Crystal, Symmetry, Theory, Remark, Formation energy [eV/atom]
Sn2Ge4TeS5, Pm, vdW-DF-cx, doubtful: it includes the strain energy of another functional's geometry, -0.38